{"compound": "Ga6P2AsSb3", "space_group": "P3m1", "system": "in the unit cell of Al6P2AsSb3", "method": "SevenNet-l3i5 (machine-learned potential)", "G_H [GPa]": 24.12, "E_Hill [GPa]": 61.95, "stiffness matrix element C11 [GPa]": 80.96, "stiffness matrix element C12 [GPa]": 32.79, "stiffness matrix element C13 [GPa]": 28.07, "stiffness matrix element C33 [GPa]": 90.79}
{"compound": "Ga5Al3Sb8", "space_group": "Amm2", "method": "PET-OMAD-S (machine-learned potential)", "G_H [GPa]": 27.31, "E_Hill [GPa]": 68.94, "Poisson's ratio ν_H in the Hill approximation": 0.262, "estimated Vickers hardness (empirical correlation) [GPa]": 4.123, "longitudinal sound velocity v_l (polycrystalline) [km/s]": 4.089, "aggregate shear-wave velocity V_S [km/s]": 2.321}
{"compound": "Ta4CoFe3", "space_group": "I4/mmm", "method": "MACE-MPA-0 (machine-learned potential)", "G_H [GPa]": 54.72, "E_Hill [GPa]": 151.1, "stiffness matrix element C11 [GPa]": 292.2, "stiffness matrix element C12 [GPa]": 151.3, "stiffness matrix element C13 [GPa]": 185.9, "stiffness matrix element C33 [GPa]": 266.7}
{"compound": "UPt2In", "space_group": "Fm-3m", "method": "MACE-MPA-0 (machine-learned potential)", "remark": "not the ground state", "G_H [GPa]": 30.19, "E_Hill [GPa]": 83.75, "stiffness matrix element C11 [GPa]": 172.4, "stiffness matrix element C12 [GPa]": 99.23, "stiffness matrix element C44 [GPa]": 26.55, "Poisson's ratio ν_H in the Hill approximation": 0.387}
{"compound": "K2TeCl4I2", "space_group": "I4/m", "method": "PET-OMat-S (machine-learned potential)", "G_H [GPa]": 3.01, "E_Hill [GPa]": 7.72, "stiffness matrix element C11 [GPa]": 9.10, "stiffness matrix element C12 [GPa]": 1.90, "stiffness matrix element C13 [GPa]": 5.39, "stiffness matrix element C33 [GPa]": 12.99}
{"compound": "InGa5P2Bi4", "space_group": "P3m1", "method": "MACE-MPA-0 (machine-learned potential)", "G_H [GPa]": 13.08, "E_Hill [GPa]": 35.76, "stiffness matrix element C11 [GPa]": 57.75, "stiffness matrix element C12 [GPa]": 35.31, "stiffness matrix element C13 [GPa]": 34.92, "stiffness matrix element C33 [GPa]": 84.68}
{"compound": "TaW5Ti", "space_group": "Fmm2", "method": "EAM (force field)", "G_H [GPa]": 114.5, "E_Hill [GPa]": 297.1, "Poisson's ratio ν_H in the Hill approximation": 0.298, "longitudinal sound velocity v_l (polycrystalline) [km/s]": 4.885, "aggregate shear-wave velocity V_S [km/s]": 2.622, "Debye temperature (elastic) [K]": 343.4}
{"compound": "ZrTiGe2Se2", "space_group": "P4mm", "system": "in the unit cell of ZrTiSi2Se2", "method": "DFT (PBEsol)", "G_H [GPa]": 89.05, "E_Hill [GPa]": 220.9, "stiffness matrix element C11 [GPa]": 256.2, "stiffness matrix element C12 [GPa]": 108.4, "stiffness matrix element C13 [GPa]": 91.12, "stiffness matrix element C33 [GPa]": 196.1}
{"compound": "Fe3Co3Pt2Ni2", "space_group": "Pm", "method": "EAM (force field)", "remark": "doubtful: it relaxed to a cell whose proportions differ from the given one's by over 8%", "G_H [GPa]": 68.96, "E_Hill [GPa]": 186.3, "Poisson's ratio ν_H in the Hill approximation": 0.351, "longitudinal sound velocity v_l (polycrystalline) [km/s]": 4.937, "aggregate shear-wave velocity V_S [km/s]": 2.365, "Debye temperature (elastic) [K]": 351.0}
{"compound": "C7H3F2P", "space_group": "P21/m", "method": "rVV10", "G_H [GPa]": 3.38, "E_Hill [GPa]": 9.15, "Poisson's ratio ν_H in the Hill approximation": 0.353}
{"compound": "YMoN3", "space_group": "Ama2", "method": "PET-OMAD-S (machine-learned potential)", "G_H [GPa]": 60.19, "E_Hill [GPa]": 156.6, "Poisson's ratio ν_H in the Hill approximation": 0.301, "longitudinal sound velocity v_l (polycrystalline) [km/s]": 6.361, "aggregate shear-wave velocity V_S [km/s]": 3.396, "Debye temperature (elastic) [K]": 463.8}
{"compound": "Ru3Pd3Al5Sn", "space_group": "Cmm2", "method": "PET-OMAD-S (machine-learned potential)", "G_H [GPa]": 81.46, "E_Hill [GPa]": 211.8, "Poisson's ratio ν_H in the Hill approximation": 0.300, "longitudinal sound velocity v_l (polycrystalline) [km/s]": 5.755, "aggregate shear-wave velocity V_S [km/s]": 3.076, "Debye temperature (elastic) [K]": 423.6}